Formula & Space group & Functional & Directionally averaged hole effective mass (harmonic mean) [mₑ] & G_VRH [GPa] & Hill-averaged Young's modulus [GPa] & Elastic stiffness constant C11 [GPa] & Elastic stiffness constant C12 [GPa] \\
\hline
TiSiC2 & P63mc & DFT (PBE) & 0.689 & 77.83 & 203.8 & 332.4 & 112.3 \\